r²SCAN+rVV10 run on MFM capacitor at V = 0 (film: Pca21 Hf0.5Zr0.5O2 (001), both electrodes: TiN (111) with Ti termination), 8 cation planes thick, ordered alloy, rock-salt TiN strained to fit the film, abrupt single-domain model, polarization counted from cubic fluorite, with 1/2 N added for each outermost cation at its top interface, polarized toward the top interface, planes counted from the interface that the polarization points away from (remark: not checked against measurements) finished: mean cation Bader charge in cation plane 1 = 2.19 e, mean cation Bader charge in cation plane 2 = 2.67 e, mean cation Bader charge in cation plane 3 = 2.67 e, mean cation Bader charge in cation plane 4 = 2.67 e, mean cation Bader charge in cation plane 5 = 2.67 e, mean cation Bader charge in cation plane 6 = 2.66 e